DFT results

H3O⁺-mediated Si–N hydrolysis in the SiN_x cluster model Si(NH2)2F-NHSiH3 in aqueous acid, 6 additional explicit water molecules, 1 M etchant, associative mechanism / ωB97M-V/C-PCM//B3LYP-D4 (remark: this method missed its lab check) / G(product complex) − G(separated reactants) at 25 °C -93.0 kJ/mol
the aqueous cleavage of the Si-O bond of SiH(OH)2-OSiH3 (a cluster model of hydrogen silsesquioxane) by H3PO4, 3 further explicit waters, etchant at 1 mol/L, associative path / PBE0-D3(BJ)/SMD//B3LYP-D4 (remark: this method missed its lab check) / G(product complex) − G(separated reactants) at 25 °C 20.9 kJ/mol
the aqueous cleavage of the Zr-N bond of Zr(OH)3-NH2 (a cluster model of the oxidised surface of a nitride of Zr) by HF2⁻, 3 further explicit waters, etchant at 1 mol/L, a path on which the metal first binds the new group / ωB97M-V/C-PCM//B3LYP-D4 (remark: this method missed its lab check; includes the metal's uptake of water; the metal may hold too few waters) / G(product complex) − G(separated reactants) at 25 °C -187.0 kJ/mol
aqueous-phase scission of the tin–oxygen bond in Sn(OH)3-OSn(OH)3 (a molecular model for SnO2) by the F⁻ ion, 4 additional explicit waters, etchant concentration 1 mol/L, via initial coordination of the entering group to the metal / PBE0-D3(BJ)/SMD//B3LYP-D4 (remark: this method missed its lab check; includes the metal's uptake of water; the metal may hold too few waters; forms with a further bridge, which can be much lower, were left out) / G(product complex) − G(separated reactants) at 25 °C -68.4 kJ/mol
bond-breaking attack of water aided by ethylenediamine on the Si–Si bond of the Si model cluster Si(SiH3)2(OH)-SiH3 in aqueous solution, 3 additional explicit water molecules, 1 M etchant, associative mechanism / PBE0-D3(BJ)/SMD//B3LYP-D4 (remark: this method missed its lab check) / G(product complex) − G(separated reactants) at 25 °C -67.4 kJ/mol
aqueous cleavage of the In-O bond of In(OH)2(H2O)-OZn(OH)(H2O)2 (a cluster model of an oxide of In, Ga, Zn or Sn, such as IGZO or ITO) by oxalic acid, 3 additional explicit waters, etchant concentration 1 mol/L, via initial coordination of the entering group to the metal / ωB97M-V/C-PCM//B3LYP-D4 (remark: this method missed its lab check; includes the metal's uptake of water; the metal may hold too few waters; forms with a further bridge, which can be much lower, were left out) / G(product complex) − G(separated reactants) at 25 °C -58.8 kJ/mol
H2PO4⁻-mediated hydrolysis of the Si–O linkage in the SiO2 model compound Si(OH)3-OSiH3 under aqueous conditions, 3 additional explicit water molecules, 1 M etchant, associative mechanism / LC-ωPBE-D3(BJ)/SMD//B3LYP-D4 (remark: this method missed its lab check) / G(product complex) − G(separated reactants) at 25 °C 25.0 kJ/mol
breaking of the Ge-Si bond in a cluster model of SiGe, Ge(SiH3)(OH)2-SiH3, on reaction with HF2⁻ in the aqueous phase, no further explicit waters, etchant at 1 mol/L, associative path / ωB97M-V/C-PCM//B3LYP-D4 (remark: this method missed its lab check; with so few waters the separated reactants lie too high, so the etchant seems too reactive) / G(product complex) − G(separated reactants) at 25 °C -44.8 kJ/mol
breaking of the Si-Ge bond in a cluster model of SiGe, Si(GeH3)(OH)2-GeH3, on reaction with NH2O⁻ in the aqueous phase, 3 additional explicit water molecules, 1 M etchant, associative mechanism / LC-ωPBE-D3(BJ)/SMD//B3LYP-D4 (remark: this method missed its lab check) / G(product complex) − G(separated reactants) at 25 °C -90.9 kJ/mol
SiON wet-etch step in which HF and H3O⁺ jointly cleave the Si-N bond of the model cluster Si(NHSiH3)(OSiH3)(OH)-NHSiH3 in water, with 3 extra water molecules treated explicitly, 1 mol L⁻¹ preassembled etchant, via an associative pathway / ωB97M-V/SMD//B3LYP-D4 (remark: this method missed its lab check) / G(product complex) − G(separated reactants) at 25 °C -72.1 kJ/mol
Si-O cleavage by aqueous HF/CH3COOH in a SiF3-OSiH3 cluster representing SiO2, with 3 extra water molecules treated explicitly, 1 mol L⁻¹ preassembled etchant, via an associative pathway / ωB97M-V/SMD//B3LYP-D4 (remark: this method missed its lab check) / G(product complex) − G(separated reactants) at 25 °C 6.3 kJ/mol
aqueous-phase scission of the germanium–oxygen bond in GeCl3-OGeH3 (a molecular model for GeO2) by HF, 3 additional explicit water molecules, 1 M etchant, associative mechanism / ωB97M-V/C-PCM//B3LYP-D4 (remark: this method missed its lab check) / G(product complex) − G(separated reactants) at 25 °C 21.0 kJ/mol